Simulation summary

[r2SCAN on HSE06 geometries] h-BN, Vac_B defect, at the measured lattice, charge -1, spin 1, about D3h symmetry, nucleus: B with 3 N at 1.44 to 1.45 Å, 3.3 Å from the atom with the most spin, mean of 6 alike (remark: in a test radical the isotropic part was over 25% off the all-electron value): ¹¹B Fermi contact term A_iso = 0.02 MHz, b(¹¹B) (A∥ = a + 2b) = 0.36 MHz